First-principles data

La4As3 (I-43d, No. 220) by anisotropic Eliashberg theory in PBEsol -> critical temperature within the anisotropic Migdal–Eliashberg formalism 4.2 K [experimental value: superconducting temperature 0.65 K (anti-Th3P4 type)]
Ti4ZnB6 (Cmmm, No. 65) by anisotropic Eliashberg theory in PBEsol -> critical temperature within the anisotropic Migdal–Eliashberg formalism 0.0 K
Ti5ON4 (I4/m, No. 87) by anisotropic Eliashberg theory in PBEsol -> critical temperature within the anisotropic Migdal–Eliashberg formalism 7.5 K
ZrNbCN (P4/nmm, No. 129) by anisotropic Eliashberg theory in PBEsol -> critical temperature within the anisotropic Migdal–Eliashberg formalism 16.9 K